{"compound": "the reaction CH3CH2OH* → CH3CH2O* + H* on Ru(0001) precovered with 2.5 acac per nm²", "system": "1.59 nm² cell, acac: acetylacetonate", "method": "harmonic transition-state theory on rev-vdW-DF2", "remark": "this method missed its lab check on clean surfaces' barriers; the barrier may be too high, as the path starts above the reactants' lowest state; any barrier to entering the layer is left out", "decadic logarithm of the reactive sticking coefficient at 300 °C in the absence of blocking by the layer": -3.5}
{"compound": "decomposition of adsorbed Mo(PF3)6 to adsorbed Mo(PF3)5 and adsorbed PF3 on Mo(110) with 4.6 preadsorbed H atoms per nm²", "system": "A = 1.75 nm²", "method": "harmonic transition-state theory on RPBE//rev-vdW-DF2", "remark": "any barrier to entering the layer is left out; only an estimate, as no saddle converged; may be too fast, as any rise to the separated fragments isn't counted", "decadic logarithm of the reactive sticking coefficient at 300 °C in the absence of blocking by the layer": -16.6}